orthorhombic YTa2N4 (space group No. 63)
functional: r2SCAN meta-GGA
spin polarisation of the current, negative for the minority spin: 0.00 %
lowest plasma frequency of any direction: 1.40 eV
highest plasma frequency of any direction: 4.41 eV
resistivity times mean free path: 34.2 10⁻¹⁶ Ω m²
resistivity times mean free path, along the best axis: 16.4 10⁻¹⁶ Ω m²
resistivity times mean free path, along the worst axis: 97.3 10⁻¹⁶ Ω m²

rhombohedral Pt2AgCd4 (space group No. 166)
functional: r2SCAN meta-GGA
spin polarisation of the current, negative for the minority spin: 0.00 %
lowest plasma frequency of any direction: 6.13 eV
highest plasma frequency of any direction: 6.64 eV
resistivity times mean free path: 11.9 10⁻¹⁶ Ω m²
resistivity times mean free path, along the best axis: 11.4 10⁻¹⁶ Ω m²
resistivity times mean free path, along the worst axis: 12.9 10⁻¹⁶ Ω m²

CaCuSn (space group P63/mmc)
functional: r2SCAN meta-GGA
spin polarisation of the current, negative for the minority spin: 0.00 %
lowest plasma frequency of any direction: 4.31 eV
highest plasma frequency of any direction: 6.61 eV
resistivity times mean free path: 13.1 10⁻¹⁶ Ω m²
resistivity times mean free path, along the best axis: 8.3 10⁻¹⁶ Ω m²
resistivity times mean free path, along the worst axis: 18.4 10⁻¹⁶ Ω m²

hexagonal Ti4GaSn (space group No. 187)
functional: r2SCAN meta-GGA
spin polarisation of the current, negative for the minority spin: -44 %
lowest plasma frequency of any direction: 1.84 eV
highest plasma frequency of any direction: 2.80 eV
resistivity times mean free path: 24.7 10⁻¹⁶ Ω m²
resistivity times mean free path, along the best axis: 16.0 10⁻¹⁶ Ω m²
resistivity times mean free path, along the worst axis: 34.0 10⁻¹⁶ Ω m²

Sc5Ru (space group C2/m)
functional: r2SCAN meta-GGA
spin polarisation of the current, negative for the minority spin: 0.00 %
lowest plasma frequency of any direction: 1.61 eV
highest plasma frequency of any direction: 2.16 eV
resistivity times mean free path: 29.3 10⁻¹⁶ Ω m²
resistivity times mean free path, along the best axis: 24.3 10⁻¹⁶ Ω m²
resistivity times mean free path, along the worst axis: 36.1 10⁻¹⁶ Ω m²

rhombohedral Ti4C3N (space group No. 166)
functional: r2SCAN meta-GGA
spin polarisation of the current, negative for the minority spin: 0.00 %
lowest plasma frequency of any direction: 3.55 eV
highest plasma frequency of any direction: 4.88 eV
resistivity times mean free path: 17.0 10⁻¹⁶ Ω m²
resistivity times mean free path, along the best axis: 14.4 10⁻¹⁶ Ω m²
resistivity times mean free path, along the worst axis: 26.8 10⁻¹⁶ Ω m²

WC-type ZrSe
functional: r2SCAN meta-GGA
spin polarisation of the current, negative for the minority spin: 0.00 %
lowest plasma frequency of any direction: 1.00 eV
highest plasma frequency of any direction: 1.21 eV
resistivity times mean free path: 172.9 10⁻¹⁶ Ω m²
resistivity times mean free path, along the best axis: 154.4 10⁻¹⁶ Ω m²
resistivity times mean free path, along the worst axis: 183.9 10⁻¹⁶ Ω m²

orthorhombic HfGe (space group No. 62)
functional: r2SCAN meta-GGA
spin polarisation of the current, negative for the minority spin: 0.00 %
lowest plasma frequency of any direction: 2.44 eV
highest plasma frequency of any direction: 2.66 eV
resistivity times mean free path: 41.4 10⁻¹⁶ Ω m²
resistivity times mean free path, along the best axis: 38.4 10⁻¹⁶ Ω m²
resistivity times mean free path, along the worst axis: 45.5 10⁻¹⁶ Ω m²

orthorhombic Ca5Al2Bi6 (space group No. 55)
functional: r2SCAN+rVV10
spin polarisation of the current, negative for the minority spin: 0.00 %
root-mean-square Fermi velocity: 4.37 10⁵ m/s
lowest plasma frequency of any direction: 0.92 eV
resistivity times mean free path: 76.9 10⁻¹⁶ Ω m²
resistivity times mean free path, along the best axis: 57.0 10⁻¹⁶ Ω m²
resistivity times mean free path, along the worst axis: 216.3 10⁻¹⁶ Ω m²

CdI2-type TiTe2
functional: r2SCAN meta-GGA
spin polarisation of the current, negative for the minority spin: 0.00 %
lowest plasma frequency of any direction: 2.15 eV
highest plasma frequency of any direction: 3.56 eV
resistivity times mean free path: 25.0 10⁻¹⁶ Ω m²
resistivity times mean free path, along the best axis: 19.7 10⁻¹⁶ Ω m²
resistivity times mean free path, along the worst axis: 55.2 10⁻¹⁶ Ω m²

L11 AgSbTe2
functional: r2SCAN+rVV10
spin polarisation of the current, negative for the minority spin: 0.00 %
root-mean-square Fermi velocity: 5.63 10⁵ m/s
lowest plasma frequency of any direction: 2.78 eV
resistivity times mean free path: 38.1 10⁻¹⁶ Ω m²
resistivity times mean free path, along the best axis: 38.0 10⁻¹⁶ Ω m²
resistivity times mean free path, along the worst axis: 38.3 10⁻¹⁶ Ω m²

Ni3Tl2S2 (space group R-3m)
functional: r2SCAN+rVV10
spin polarisation of the current, negative for the minority spin: 14 %
root-mean-square Fermi velocity: 3.23 10⁵ m/s
lowest plasma frequency of any direction: 2.37 eV
resistivity times mean free path: 21.6 10⁻¹⁶ Ω m²
resistivity times mean free path, along the best axis: 19.0 10⁻¹⁶ Ω m²
resistivity times mean free path, along the worst axis: 29.7 10⁻¹⁶ Ω m²